{"compound": "orthorhombic Mn6FeCo5", "space_group": "Immm, orthorhombic", "method": "DFT-r2SCAN", "magnetic moment [μ_B/atom]": 1.92}
{"compound": "tetragonal In7SbAs8S32", "space_group": "I-4, tetragonal", "method": "HSEsol", "magnetic moment [μ_B/atom]": 0.00}